Calculated properties

compound & space group & theory & fractional change in magnetic moment per fractional change in volume & bulk modulus B [GPa] \\
\hline
Sr4Rh3Zn & Pmm2, no. 25 & r2SCAN & 1.17 & 40.0 \\
Sc2ZrRh & P4/mmm, no. 123 & r2SCAN & 0.10 & 95.1 \\
Y3FeCo8 & R-3m, no. 166 & r2SCAN & 0.87 & 123 \\
Fe6CN & R-3, no. 148 & r2SCAN & 1.03 & 172 \\
TiMnRh2 & P4/mmm, no. 123 & r2SCAN & 0.32 & 188 \\
La2FeGe4 & Amm2, no. 38 & r2SCAN & 0.63 & 74.2 \\
VSbTe4 & C2/m & r2SCAN+rVV10 & 0.25 & 26.7 \\
MgMo2O4 & Cm & r2SCAN+U & 0.55 & 118 \\
Ni3TiS4 & P-43m, no. 215 & r2SCAN & 1.48 & 40.8 \\
HfCr6P4 & P-6m2, no. 187 & r2SCAN & 2.17 & 134 \\
Y8Ge5Se & I-4, no. 82 & r2SCAN & 0.43 & 70.6 \\
La2Al2Si & Cmcm & r2SCAN & -0.06 & 68.1 \\